Simulation summary

We ran DFT-r2SCAN on Sb_{i} migration in ruthenium monosilicide (RuSi) (space group Pm-3m, cubic) and found that its μ(Sb) in the lowest-energy state is 0 μ_B, its relaxation volume in the lowest-energy state is 34.2 Å^3, its shortest Sb-Ru distance in the lowest-energy state is 2.62 angstrom and its shortest Sb-Si distance in the lowest-energy state is 2.79 angstrom.
When Sb migration by the vacancy mechanism in Zr (space group P63/mmc) (on Zr's site, paired with a vacancy of Zr) is calculated with DFT-r2SCAN, the magnetic moment of Sb at the transition state is 0 μ_B, the relaxation volume at the saddle point is -10.2 Å^3 and the shortest Sb–Zr separation in the transition-state geometry is 2.88 angstrom.